First-principles data

## UFe₅Si₃ (uranium iron silicide) (space group P4/mmm)
DFT-PBEsol results
remark: doubtful
lattice constant a: 3.869 Å
c: 7.464 Å

## Ti-Ru-Ir compound Ti₆Ru₅Ir (space group Immm)
optB88-vdW results
electronic density of states near the Fermi level (within about 0.4 eV): 0.561 states/eV per atom

## FePS (space group P2₁/c)
DFT-HSE06 results
calculated maximum gap around the Fermi energy: 1.550 eV
calculated highest occupied to lowest unoccupied eigenvalue gap: 1.550 eV
observed: band gap = 0.25 eV (arsenopyrite type, ceramic, thermal gap, from resistivity above 500 K, resistivity vs temperature)

## Au-Zn-Sn compound Au₆Zn₈Sn (space group R3̄), V_Zn⁰ (11-fold site), 30-atom cell
DFT-PBEsol results
electronic density of states near the Fermi level (within about 0.4 eV): 0.302 states/eV per atom

## VTe₂H (space group R3m), Vac_V⁰, 28-atom cell
r2SCAN+D3(BJ) results
mean radial shift ⟨Δr⟩ of the defect's first neighbours (negative if inward): 0.383 Å
maximum host-atom displacement: 0.394 Å

## La-In compound La₅In₃ (space group C2/c), V_In⁰ (next to 2 In and 8 La), 32-atom cell, La-rich
DFT-r2SCAN results
E_f: 0.78 eV

## Au-Cu compound Au₈Cu (space group I4/mmm)
EAM (force field) results
G_VRH: 16.71 GPa
isotropic Young's modulus in the Voigt–Reuss–Hill (VRH) scheme: 48.61 GPa
C11: 218.3 GPa
C12: 140.3 GPa
C13: 170.8 GPa
C33: 195.9 GPa

## karrooite (magnesium dititanate) (space group Cmcm)
r2SCAN+D3(BJ) results
calculated maximum gap around the Fermi energy: 3.276 eV
calculated highest occupied to lowest unoccupied eigenvalue gap: 3.276 eV
observed: band gap = 3.4 eV (pseudobrookite)

## BaSrZnAl (space group R3m), neutral Ba-on-Sr antisite, 28-atom cell
DFT-r2SCAN results
electronic density of states near the Fermi level (within about 0.4 eV): 0.909 states/eV per atom

## RbAuS2 (space group P4/mbm)
PET-OMat-S (machine-learned potential) results
remark: without LO-TO splitting
highest phonon wavenumber at q = 0 (without LO–TO splitting): 319 cm^-1

## VMnAl2 (space group F-43m), (110) surface, 12.4 Å film
HLE16 results
total magnetic moment per atom: 1.86 μB per atom

## Ag-Sn compound Ag₇Sn (space group Fm3̄m), Ge_Sn, 1 in 4
DFT-PBEsol results
remark: doubtful
electronic density of states near the Fermi level (within about 0.4 eV): 0.297 states/eV per atom

## Fe₂Rh₆B (iron rhodium boride) (space group Fm3̄m)
DFT-HSE06 results
total magnetic moment per atom: 1.09 μB per atom

## Ta₂VO₆ (tantalum vanadium oxide) (space group P3̄1m), (112̄0) facet, 10.3 Å film
DFT-r2SCAN results
ionization potential: 4.53 eV

## TaGaOBr₂Cl₂ (space group P1)
rev-vdW-DF2 results
formation energy from the elements: -1.55 eV per atom

## SrGeF (space group R3̄m)
DFT-r2SCAN results
lattice constant a: 4.087 Å
c: 25.98 Å
theoretical density: 4.751 g cm⁻³
nearest-neighbor distance averaged over all atoms: 2.522 Å
closest atom–atom distance: 2.500 Å